{"compound": "Al3 Y1", "space_group": "Pm-3m, #221", "system": "at the lattice parameters of Mg3Y", "method": "hybrid DFT (HSE06)", "remark": "doubtful", "mean Fermi velocity [10⁵ m/s]": 4.771}
{"compound": "Hf3 Pd8 Zr1", "space_group": "Immm, #71", "method": "PET-MAD-S 1.6 (machine-learned potential)", "volume [Å³ per atom]": 17}